Calculated properties

Formula & Case & Method & Remark & Smallest bond length d(Si–Si) [angstrom] & Maximum bond distance r$_{max}$(Si–Si) [angstrom] & Interatomic distance of the Si-N bond (substrate to adsorbate) [angstrom] \\
\hline
Cl-terminated Si(100)-(2×1) (one Cl per dimer atom) & surface Si atom (bonded to 2 Si, and to N of the adsorbate; 3.4 Å below the adsorbate-free surface's top heavy atom) beside reacted NF3 (split into N (on Si) and 3 × F (on Si)), surface coverage 0.85 nm⁻² & r2SCAN+rVV10 & other products may be lower & 2.30 & 2.34 & 1.61 \\